Computed values

A gain peak (mostly the O-H stretch of hydrogen-bonded OH bonded to Si; the lower in wavenumber of 2 such) in the infrared difference spectrum (after less before, reacting groups only, field normal to the surface, 20 cm-1 line width) of the step Hf-O-H* + GaMe3 → Hf-O-GaMe2* + CH4 (earlier: HfCl4 binds at O-H and loses Cl as HCl, then H2O replaces the grafted group's Cl with OH, releasing HCl (three times)) on α-cristobalite SiO2(101) with 4.9 single silanols per nm² (1.6 nm² cell) was studied in r2SCAN+rVV10 (remark: not checked against measurements; the product may have lower forms), where its gain in integrated IR intensity per cell, taken as that of one line of matching height equals 410 km/mol.
Within r2SCAN with half a core hole, an O atom (neighbours Zn at 1.91 Å (which has 4 O), Zn at 1.97 Å (4 O), Zn at 1.99 Å (4 O), Zn at 2.05 Å (5 O)) in non-crystalline Ga-Zn oxide of metal composition Ga:Zn = 1:5 (defect-free, quenched sample 1, 1 eV broadening, energy scale calibrated to ZnO's measured peak) (remark: not checked against measurements; a learned potential made the glass) is found to have an absolute height of the 1st of 2 peaks in the oxygen K-edge absorption spectrum of 0.84 Mb and an oxygen K-edge photoabsorption cross section at peak 2 of 2 of 1.34 Mb.
an OH-treated Ga dangling bond (N3 back-bonded) near the SiO₂/GaN interface on the polar faces (0.6 Å into the GaN from interface 1, the Ga face, (0001), of GaN against SiO2) was studied in HSE06 (remark: one site in one model; the site was built around H, so may be tight; a lower structure may be missing; the passivant also bonds to other atoms; not checked against measurements), where its passivation reaction energy (exothermic negative), exchanging atoms with O₂ and H₂ gas molecules, Fermi level at mid-gap of GaN equals -2.80 eV and its passivation energy ΔE_pass with H₂O as precursor and 1/2 H₂ as by-product (negative = exothermic), E_F at midgap of GaN equals -0.19 eV.
one Sc atom on free-standing nanoporous graphene with a F-terminated one-ring pore (6 C atoms removed, 6 rim atoms each bonded to one F) was studied in HSE06+rVV10 on r2SCAN+rVV10 geometries (remark: the same calculation in r2SCAN+rVV10 missed its lab check; a lower state that displaces an atom of the sheet isn't counted), where its E_b at the lowest-energy site, relative to the free atom (positive = bound) equals 1.85 eV and its energy relative to an adatom on the pristine sheet at its deepest site equals -0.65 eV.
the reaction HI* → H* + I* on Ru/Si-terminated CsCl-type RuSi(110) precovered with 5.1 I per nm² (0.97 nm² cell) was studied in harmonic transition-state theory on r2SCAN+rVV10//rev-vdW-DF2 (remark: the same calculation in rev-vdW-DF2 missed its lab check on clean surfaces' barriers), where its log10 of the forward rate constant in s⁻¹ at 200 °C equals 10.7, its log10 of the forward rate constant in s⁻¹ at 300 °C equals 11.1 and its log10 of the forward rate constant in s⁻¹ at 400 °C equals 11.4.
F-43m AlP containing 7.6×10²⁰ cm⁻³ of C_P defects (3.12% of P sites) (periodic array of neutral dopants, at the undoped r2SCAN lattice, no spin-orbit coupling) was studied in HSE06 on r2SCAN geometries (remark: this method missed its lab check), where its free-hole optical mass m_opt equals 0.621 m_0 and its ħω_p equals 1.30 eV.
Mg_5 cluster on the clean TiC(100) surface (unreacted with the surface) was studied in r2SCAN+rVV10 (remark: this method missed its lab check; a larger cell may hold a lower, longer shape), where its E_upright/heaped − E_flat equals 0.29 eV.
Within LAK on r2SCAN geometries, a Ga atom (neighbours O at 1.77, 1.85, 1.89 and 1.94 Å; nearest metal Ga at 2.79 Å; 2.57 Å from the defect) at an O vacancy (charge +2; the missing O was bonded to 3 Ga; nearest metals Ga at 1.6 Å, Ga at 2.2 Å, Ga at 2.6 Å, Ga at 3.3 Å and Ga at 3.4 Å) in non-crystalline Ga-Zn oxide of metal composition Ga:Zn = 5:1 (remark: such values missed their lab check; a learned potential made the glass; includes a lasting rearrangement of the glass; the sign means little, as η is near 1) is found to have a ⁷¹Ga quadrupolar coupling constant C_Q of 24.9 MHz and an asymmetry η_Q of the quadrupole coupling tensor of 0.93.
the reaction Ni(Me-amd)2* + H* → Ni(Me-amd)* + HMe-amd* on Ni(111) (HMe-amd: N,N'-dimethylacetamidine, Me-amd: N,N'-dimethylacetamidinate) was studied in rev-vdW-DF2 (remark: this method missed its lab check; the saddle is only one stage's, and another may be higher; DFT didn't follow the whole path), where its transition-state energy relative to the separately adsorbed reactants equals 1.54 eV.
Mn migration by the vacancy mechanism in MoP (P-6m2) (on P's site, paired with a vacancy of P) was studied in RPBE on r2SCAN geometries (remark: the same calculation in r2SCAN missed its lab check; an upper bound), where its E_a for diffusion at constant c_v equals 1.69 eV.
Within RPBE//rev-vdW-DF2, MoO₂Cl₂* dissociation to MoO₂Cl* + Cl* on Cl/Mo(321) with an initial coverage of 7.2 Cl atoms/nm² (1.11 nm² cell) (remark: the layer rearranges into a higher form than its reference, and a lower one may exist; the saddle is mainly another motion than the bond's breaking) is found to have an E_a from the adsorbed reactant of 0.42 eV and a transition-state energy relative to the gas-phase reactant of 0.02 eV.
Within HSE06 ΔSCF on r2SCAN geometries, the point defect Os_Zr in baddeleyite (zirconia) (charge -2, atom: O with 3 Zr at 2.13 to 2.29 Å and 1 Os at 2.32 Å, 2.3 Å from the defect) (remark: such values missed their lab check) is found to have a ΔE_B(O 1s) relative to the same site in the perfect lattice of -0.84 eV and an O 1s XPS chemical shift vs. the mean of all oxygen sites in the defect-free crystal of -0.59 eV.
An In atom (bonded to 6 O; 2.63 Å from the defect) at interstitial H (charge +1; as a hydroxyl; nearest metals Ga at 2.3 Å, In at 2.4 Å, In at 2.6 Å, Ga at 2.7 Å and In at 2.9 Å) in non-crystalline In-Ga oxide of metal composition In:Ga = 1:2 was studied in LAK on r2SCAN geometries (remark: such values missed their lab check, which had only other elements; a learned potential made the glass), where its ¹¹⁵In quadrupolar coupling constant C_Q equals -140 MHz.
a Ga vacancy with added 3 H near the interface of pseudomorphic Al0.25Ga0.75N on GaN(0001) (4.2 Å into the Al0.25Ga0.75N from interface 1, the Ga face, (0001), of GaN against Al0.25Ga0.75N) was studied in HISS (remark: one site in one model; the same calculation in HSE06 missed its lab check), where its defect transition level (+1/0) above E_V of GaN equals 0.98 eV.
a P vacancy decorated with H near the interface of a pseudomorphic In₀.₅Ga₀.₅As layer on InP(001) (2.3 Å into the InP from interface 1) was studied in TASK (remark: one site in one model; shallow levels aren't counted), where its stable charge state at the VBM of In₀.₅Ga₀.₅As equals 2 e and its q (E_F at In₀.₅Ga₀.₅As CBM) equals 0.00 e.
Pd substituting for Ru in amorphous Ru₇₂B₂₈ (mean over sites) was studied in r²SCAN (remark: a learned potential made the glass), where its atoms-in-molecules (AIM) charge on Pd equals -0.24 e, its volume of the Bader basin of Pd equals 13.9 Å3, its local moment on the Pd atom equals 0 μB and its first-neighbour distance of the Pd atom equals 2.18 Å.